Simulation summary

near-interface Si vacancy in Si₄O₅N₂/Si(001), 3.3 Å into the Si from interface 2, at a site bonded to 4 Si / r2SCAN meta-GGA (remark: one site in one model; shallow levels aren't counted; includes a wider rearrangement of the stack; the carrier is trapped on other atoms nearby; its rebonding leaves an atom further out short of a bond; a broken-symmetry spin state) / q at EF = E_CBM of Si 0.00 e